DFT-PBE run on RhPt (P4/mmm) finished: N(E) within ~0.2 eV of EF = 1.718 states/eV per atom
DFT-PBE run on PdNi (C2/m), (100) surface, 8.7 Å film finished: N(E) within ~0.2 eV of EF = 1.668 states/eV per atom, spin polarisation in the vicinity of the Fermi level = -80.10 %, maximum site-projected spin moment = 0.924 μ_B
MS2 run on 4H-Ag (P63/mmc) finished: N(E) within ~0.2 eV of EF = 0.269 states/eV per atom, Fermi-surface average of vF = 13.66 10⁵ m/s
PW91 run on K, (001) thin film, ≈8-Å-thick layer finished: N(E) within ~0.2 eV of EF = 0.832 states/eV per atom
DFT (r2SCAN) run on rock-salt InN, (001) slab, 11.6-Å-thick slab (remark: doubtful) finished: N(E) within ~0.2 eV of EF = 0.024 states/eV per atom
DFT-PBE run on alpha-ZrSi (Pnma) finished: N(E) within ~0.2 eV of EF = 0.263 states/eV per atom
DFT (LDA) run on monoclinic ScNbS4 (P2/m), two-dimensional crystal, 2 monolayers finished: N(E) within ~0.2 eV of EF = 0.119 states/eV per atom
DFT-PBE run on rhombohedral In2PAs (R-3m), (11-20) slab, 9.8-Å-thick slab finished: N(E) within ~0.2 eV of EF = 0.547 states/eV per atom
DFT-PBE run on trigonal RhCo2 (P-3m1), (11-20) slab, 5.2-Å-thick slab finished: N(E) within ~0.2 eV of EF = 1.174 states/eV per atom, spin polarisation in the vicinity of the Fermi level = -59.42 %, maximum site-projected spin moment = 1.950 μ_B
DFT-PBE run on tetragonal Pt2AgZn (P4/mmm), (110) slab, 6.1-Å-thick slab finished: N(E) within ~0.2 eV of EF = 0.556 states/eV per atom
DFT-PBE run on trigonal Ga2AlPSb2 (P3m1) finished: N(E) within ~0.2 eV of EF = 0.040 states/eV per atom
DFT (r2SCAN) run on ThPb (R-3m) finished: N(E) within ~0.2 eV of EF = 0.754 states/eV per atom, Fermi-surface average of vF = 5.143 10⁵ m/s
DFT-PBEsol run on hexagonal Ta2NbN3 (P-62m), (10-10) slab, 9.0-Å-thick slab finished: N(E) within ~0.2 eV of EF = 0.489 states/eV per atom
DFT (LDA) run on PdSe2 (Pa-3), (001) surface, 9.4 Å film finished: N(E) within ~0.2 eV of EF = 0.414 states/eV per atom
DFT-PBE run on monoclinic RuNiSi4 (C2/m), (100) slab, 12.4-Å-thick slab finished: N(E) within ~0.2 eV of EF = 0.350 states/eV per atom
DFT-PBE run on LiTlGe (P63mc) finished: N(E) within ~0.2 eV of EF = 0.173 states/eV per atom